* In2B4As3Sb3 (space group P3m1): HSE06 formation energy 0.2 eV per atom
* K3ScCl6 (space group R-3): MACE-MPA-0 (machine-learned potential) formation energy -2.2 eV per atom
* LaHfSbO6 (space group P312): r²SCAN+D3(BJ)-ATM formation energy -3.0 eV per atom
* ZrAgCuSn (space group F-43m): RPA@r²SCAN formation energy -0.1 eV per atom